First-principles data

DFT (PBEsol) run on Ti2InS in R3m, (11-20)-oriented surface, 8.4 Å thin film finished: γ_surf = 1.4 J m⁻²